Computed values

| Crystal | Space group | Theory | ΔH_f [eV atom⁻¹] |
|---|---|---|---|
| RbPS3 | P212121 | HSEsol | -0.76 |